Calculated properties

Q: What does HSE06 + spin-orbit coupling give for n-type conduction in PdMg6O8 (space group Fm-3m)?
A: The absolute Seebeck coefficient S(T = 300 K) at doping level N = 1e+18 cm⁻³ is -561 μV K⁻¹, the absolute Seebeck coefficient S(T = 300 K) at doping level N = 1e+19 cm⁻³ is -364 μV K⁻¹, the absolute Seebeck coefficient S(T = 300 K) at doping level N = 1e+20 cm⁻³ is -178 μV K⁻¹ and the absolute Seebeck coefficient S(T = 300 K) at doping level N = 1e+21 cm⁻³ is -52 μV K⁻¹.

Q: What does r2SCAN + spin-orbit coupling give for n-type conduction in In3AsS3 (space group Cm) (remark: The undoped crystal's own electrons and holes change the coefficient by 10 μV/K or more up to 10¹⁸ per cm³ at 900 K, and the second set's often at heavier doping and lower temperature too. Those values hang on the gap, and on giving electrons and holes the same relaxation time. r2SCAN usually makes a gap too narrow. HSE06 gives these bands a gap of 1.25 eV)?
A: The absolute Seebeck coefficient S(T = 300 K) at doping level N = 1e+18 cm⁻³ is -253 μV K⁻¹, the absolute Seebeck coefficient S(T = 300 K) at doping level N = 1e+19 cm⁻³ is -95 μV K⁻¹ and the absolute Seebeck coefficient S(T = 300 K) at doping level N = 1e+20 cm⁻³ is -27 μV K⁻¹.

Task: estimate the HSE06 + spin-orbit coupling result for valence-band holes in WMgCa2N4 (space group Pmn21).
Answer: absolute Seebeck coefficient S(T = 300 K) at doping level N = 1e+18 cm⁻³ 636 μV K⁻¹, absolute Seebeck coefficient S(T = 300 K) at doping level N = 1e+19 cm⁻³ 438 μV K⁻¹, absolute Seebeck coefficient S(T = 300 K) at doping level N = 1e+20 cm⁻³ 244 μV K⁻¹ and absolute Seebeck coefficient S(T = 300 K) at doping level N = 1e+21 cm⁻³ 90 μV K⁻¹

Task: estimate the r2SCAN + spin-orbit coupling result for n-type conduction in Pt2BaS4 (space group P21/m).
Answer: absolute Seebeck coefficient S(T = 300 K) at doping level N = 1e+18 cm⁻³ -554 μV K⁻¹, absolute Seebeck coefficient S(T = 300 K) at doping level N = 1e+19 cm⁻³ -356 μV K⁻¹, absolute Seebeck coefficient S(T = 300 K) at doping level N = 1e+20 cm⁻³ -163 μV K⁻¹ and absolute Seebeck coefficient S(T = 300 K) at doping level N = 1e+21 cm⁻³ -29 μV K⁻¹

Task: estimate the r2SCAN + spin-orbit coupling result for n-type conduction in Ba6AsP3 (space group R3).
Answer: absolute Seebeck coefficient S(T = 300 K) at doping level N = 1e+18 cm⁻³ -342 μV K⁻¹, absolute Seebeck coefficient S(T = 300 K) at doping level N = 1e+19 cm⁻³ -160 μV K⁻¹ and absolute Seebeck coefficient S(T = 300 K) at doping level N = 1e+20 cm⁻³ -46 μV K⁻¹

Task: estimate the HSE06 + spin-orbit coupling result for valence-band holes in AuSb2S2 (space group P21/m).
Answer: absolute Seebeck coefficient S(T = 300 K) at doping level N = 1e+18 cm⁻³ 2 μV K⁻¹, absolute Seebeck coefficient S(T = 300 K) at doping level N = 1e+19 cm⁻³ 2 μV K⁻¹, absolute Seebeck coefficient S(T = 300 K) at doping level N = 1e+20 cm⁻³ 2 μV K⁻¹ and absolute Seebeck coefficient S(T = 300 K) at doping level N = 1e+21 cm⁻³ 2 μV K⁻¹

Task: estimate the HSE06 + spin-orbit coupling result for valence-band holes in TiBa2S4 (space group P21/m).
Answer: absolute Seebeck coefficient S(T = 300 K) at doping level N = 1e+18 cm⁻³ 642 μV K⁻¹, absolute Seebeck coefficient S(T = 300 K) at doping level N = 1e+19 cm⁻³ 444 μV K⁻¹, absolute Seebeck coefficient S(T = 300 K) at doping level N = 1e+20 cm⁻³ 249 μV K⁻¹ and absolute Seebeck coefficient S(T = 300 K) at doping level N = 1e+21 cm⁻³ 70 μV K⁻¹

Task: estimate the HSE06 + spin-orbit coupling result for n-type conduction in monoclinic wolframite scandium niobate.
Answer: absolute Seebeck coefficient S(T = 300 K) at doping level N = 1e+18 cm⁻³ -622 μV K⁻¹, absolute Seebeck coefficient S(T = 300 K) at doping level N = 1e+19 cm⁻³ -426 μV K⁻¹, absolute Seebeck coefficient S(T = 300 K) at doping level N = 1e+20 cm⁻³ -247 μV K⁻¹ and absolute Seebeck coefficient S(T = 300 K) at doping level N = 1e+21 cm⁻³ -137 μV K⁻¹

Q: What does r2SCAN + spin-orbit coupling give for valence-band holes in MoZnCa2O6 (space group P21/c)?
A: The absolute Seebeck coefficient S(T = 300 K) at doping level N = 1e+18 cm⁻³ is 739 μV K⁻¹, the absolute Seebeck coefficient S(T = 300 K) at doping level N = 1e+19 cm⁻³ is 542 μV K⁻¹, the absolute Seebeck coefficient S(T = 300 K) at doping level N = 1e+20 cm⁻³ is 356 μV K⁻¹ and the absolute Seebeck coefficient S(T = 300 K) at doping level N = 1e+21 cm⁻³ is 197 μV K⁻¹.

Task: estimate the HSE06 + spin-orbit coupling result for n-type conduction in molybdomenite (lead selenite).
Answer: absolute Seebeck coefficient S(T = 300 K) at doping level N = 1e+18 cm⁻³ -448 μV K⁻¹, absolute Seebeck coefficient S(T = 300 K) at doping level N = 1e+19 cm⁻³ -255 μV K⁻¹, absolute Seebeck coefficient S(T = 300 K) at doping level N = 1e+20 cm⁻³ -94 μV K⁻¹ and absolute Seebeck coefficient S(T = 300 K) at doping level N = 1e+21 cm⁻³ -33 μV K⁻¹

Q: What does HSE06 + spin-orbit coupling give for valence-band holes in potassium aluminum molybdate (KAlMo2O8) (space group P-3m1)?
A: The absolute Seebeck coefficient S(T = 300 K) at doping level N = 1e+18 cm⁻³ is 664 μV K⁻¹, the absolute Seebeck coefficient S(T = 300 K) at doping level N = 1e+19 cm⁻³ is 466 μV K⁻¹, the absolute Seebeck coefficient S(T = 300 K) at doping level N = 1e+20 cm⁻³ is 270 μV K⁻¹ and the absolute Seebeck coefficient S(T = 300 K) at doping level N = 1e+21 cm⁻³ is 109 μV K⁻¹.

Q: What does r2SCAN + spin-orbit coupling give for holes in SiO2 (space group P21/c)?
A: The absolute Seebeck coefficient S(T = 300 K) at doping level N = 1e+18 cm⁻³ is 652 μV K⁻¹, the absolute Seebeck coefficient S(T = 300 K) at doping level N = 1e+19 cm⁻³ is 454 μV K⁻¹, the absolute Seebeck coefficient S(T = 300 K) at doping level N = 1e+20 cm⁻³ is 263 μV K⁻¹ and the absolute Seebeck coefficient S(T = 300 K) at doping level N = 1e+21 cm⁻³ is 116 μV K⁻¹.

Q: What does HSE06 + spin-orbit coupling give for holes in BiTa3O9 (space group P21/m)?
A: The absolute Seebeck coefficient S(T = 300 K) at doping level N = 1e+18 cm⁻³ is 638 μV K⁻¹, the absolute Seebeck coefficient S(T = 300 K) at doping level N = 1e+19 cm⁻³ is 441 μV K⁻¹, the absolute Seebeck coefficient S(T = 300 K) at doping level N = 1e+20 cm⁻³ is 247 μV K⁻¹ and the absolute Seebeck coefficient S(T = 300 K) at doping level N = 1e+21 cm⁻³ is 85 μV K⁻¹.

Q: What does r2SCAN + spin-orbit coupling give for n-type conduction in In3AsTeSe2 (space group Cm) (remark: The undoped crystal's own electrons and holes change the coefficient by 10 μV/K or more up to 10¹⁸ per cm³ at 900 K, and the second set's often at heavier doping and lower temperature too. Those values hang on the gap, and on giving electrons and holes the same relaxation time. r2SCAN usually makes a gap too narrow. HSE06 gives these bands a gap of 1.10 eV)?
A: The absolute Seebeck coefficient S(T = 300 K) at doping level N = 1e+18 cm⁻³ is -220 μV K⁻¹, the absolute Seebeck coefficient S(T = 300 K) at doping level N = 1e+19 cm⁻³ is -76 μV K⁻¹ and the absolute Seebeck coefficient S(T = 300 K) at doping level N = 1e+20 cm⁻³ is -27 μV K⁻¹.

Task: estimate the HSE06 + spin-orbit coupling result for valence-band holes in InGeTe3 (space group P-31m).
Answer: absolute Seebeck coefficient S(T = 300 K) at doping level N = 1e+18 cm⁻³ 356 μV K⁻¹, absolute Seebeck coefficient S(T = 300 K) at doping level N = 1e+19 cm⁻³ 175 μV K⁻¹, absolute Seebeck coefficient S(T = 300 K) at doping level N = 1e+20 cm⁻³ 94 μV K⁻¹ and absolute Seebeck coefficient S(T = 300 K) at doping level N = 1e+21 cm⁻³ 57 μV K⁻¹

Q: What does HSE06 + spin-orbit coupling give for valence-band holes in K2NiF4-type dicalcium silicate (space group I4/mmm)?
A: The absolute Seebeck coefficient S(T = 300 K) at doping level N = 1e+18 cm⁻³ is 631 μV K⁻¹, the absolute Seebeck coefficient S(T = 300 K) at doping level N = 1e+19 cm⁻³ is 434 μV K⁻¹, the absolute Seebeck coefficient S(T = 300 K) at doping level N = 1e+20 cm⁻³ is 242 μV K⁻¹ and the absolute Seebeck coefficient S(T = 300 K) at doping level N = 1e+21 cm⁻³ is 90 μV K⁻¹.